First-principles data

We ran ωB97X-D3(BJ) on gaseous Ga(C5Me5)Me2⁻ (doublet, rearranged, anion of: dimethyl(pentamethylcyclopentadienyl)gallium) and found that its Hirshfeld charge on Ga is 0.18 e and its integrated spin density on the Ga atom (Hirshfeld partitioning) is 0.63.
When gaseous GaMe2(OAc)⁺ (doublet, cation of: (acetato)dimethylgallium) is calculated with ωB97X-D3(BJ), the Hirshfeld charge on Ga is 0.67 e, the least positive Hirshfeld charge on one methyl ligand is 0.06 e, the most positive sum of stockholder (Hirshfeld) atomic charges over one methyl ligand is 0.28 e, the Hirshfeld charge on the acetato ligand is -0.01 e, the integrated spin density on the Ga atom (Hirshfeld partitioning) is 0.14 and the minimum Hirshfeld spin population on a single methyl ligand is 0.12.